{"formula": "reaction MoCp2Cl2* + H* → MoCp2Cl* + HCl* on Mo(110) precovered with 11.4 H per nm²", "case": "1.75 nm² cell", "xc": "harmonic transition-state theory on RPBE//rev-vdW-DF2", "remark": "an adsorbed state may be short-lived; a lower path, on which other bonds change too, may exist; only an estimate, as no saddle converged; may be too fast, as any rise to the separated fragments isn't counted", "200 °C forward rate constant per site at unit coverages, log10(k/s⁻¹)": -26.4, "300 °C forward rate constant per site at unit coverages, log10(k/s⁻¹)": -19.5, "400 °C forward rate constant per site at unit coverages, log10(k/s⁻¹)": -14.6}
{"formula": "the reaction CH3CH(CH3)OH* → CH3CH(CH2)OH* + H* on Ir(111) precovered with 2.9 PF3 per nm²", "case": "1.03 nm² cell", "xc": "harmonic transition-state theory on rev-vdW-DF2", "remark": "this method missed its lab check on clean surfaces' barriers; may be too fast, as any rise to the separated fragments isn't counted", "log₁₀ of the forward rate constant k_f (s⁻¹) at 200 °C": 5.5, "log₁₀ of the forward rate constant k_f (s⁻¹) at 300 °C": 6.6, "log₁₀ of the forward rate constant k_f (s⁻¹) at 400 °C": 7.4}